First-principles data

[PBEsol on HSE06 geometries] wurtzite AlN [P63mc], Zn on Al's site, charge 0, spin 1/2, about C3v symmetry, nucleus: Zn with 4 N at 1.97 to 2.23 Å, part of the defect, 2.23 Å from the atom with the most spin (remark: the isotropic part lacks core polarization): ⁶⁷Zn Fermi contact parameter a = -13.3 MHz, ⁶⁷Zn anisotropic hyperfine constant b (A∥ = a + 2b) = 8.24 MHz
[PBEsol on HSE06 geometries] wurtzite ZnO [P63mc], Li on Zn's site next to N on O's site, charge -1, spin 1/2, about C3v symmetry, nucleus: Zn with 4 O at 1.97 to 2.00 Å, 2.99 Å from the atom with the most spin (remark: the isotropic part lacks core polarization): ⁶⁷Zn Fermi contact parameter a = -2.73 MHz, ⁶⁷Zn anisotropic hyperfine constant b (A∥ = a + 2b) = 0.25 MHz